Calculated properties

crystal	space group	functional	remark	result
B20 cobalt monosilicide	-	r2SCAN meta-GGA	not checked against measurements	Drude plasma frequency squared, (ħω_p,D)² 0.601 eV²
NaTl-type LiZn	Fd-3m	r2SCAN meta-GGA	not checked against measurements	Drude plasma frequency squared, (ħω_p,D)² 65.1 eV²
Ti$_{2}$InC	P6$_{3}$/mmc, no. 194	RPBE	not checked against measurements	square of the intraband plasma energy along the a axis 15.7 eV²; square of the intraband plasma energy along the c axis 2.96 eV²
PtIn$_{2}$	Fm$\bar{3}$m, no. 225	r2SCAN with spin–orbit coupling	not checked against measurements	Drude plasma frequency squared, (ħω_p,D)² 58.4 eV²